DFT results

formula & symmetry & case & method & energy of formation [eV per atom] \\
\hline
YRhWO6 & P21/c & - & r²SCAN+rVV10 & -2.47 \\
monoclinic Lu$_{2}$SnO$_{4}$ & P2/c & - & r²SCAN+rVV10 & -3.12 \\
monoclinic Sc$_{2}$MgGeP$_{4}$ & Pm & - & r²SCAN+rVV10 & -0.99 \\
cubic TiFeIrSi & F$\bar{4}$3m & - & DFT-r2SCAN & -0.70 \\
Zr2Mn3Si & P63/mmc & - & DFT-PBEsol & -0.46 \\
AuTaO4 & P42/mcm & - & DFT-r2SCAN & -1.61 \\
cubic Nb$_{7}$Sb$_{8}$Te$_{6}$ & Im$\bar{3}$m & - & DFT-r2SCAN & -0.33 \\
rhombohedral CaBeMn$_{3}$O$_{8}$ & R$\bar{3}$m & - & DFT-HSE06 & -1.91 \\
monoclinic Sr$_{2}$Cu$_{3}$Co$_{2}$N$_{3}$ & Pc & - & DFT-r2SCAN & -0.31 \\
orthorhombic Fe$_{6}$GaB$_{2}$ & Immm & - & DFT-r2SCAN & -0.13 \\
rhombohedral gallium & R$\bar{3}$m & spin-unpolarized & DFT-r2SCAN & 0.08 \\
orthorhombic Cs$_{4}$CuAu$_{3}$Ge$_{4}$S$_{16}$ & Cmmm & - & DFT-r2SCAN & -0.65 \\